Y₂SiSe [I4₁/amd], (100) face, outermost layer Y₂SiSe, subsurface Y₂SiSe by r2SCAN → workfunction 3.76 eV